monoclinic SnMgNa2S4 (space group No. 10) by r2SCAN meta-GGA → formation energy -1.20 eV/atom
HoTaB4 (space group P6/mmm) by r2SCAN meta-GGA → volume 10.2 Å³/atom
monoclinic NbScCa2O6 (space group No. 12) by r2SCAN meta-GGA → density 4.23 g/cm³, energy above competing phases 23 meV/atom, cohesive energy 6.57 eV/atom
tetragonal AcKPo2 (space group No. 141) by r2SCAN+rVV10 → lowest optical vibration at Γ 31 cm⁻¹, highest vibration at Γ, without the longitudinal shift 148 cm⁻¹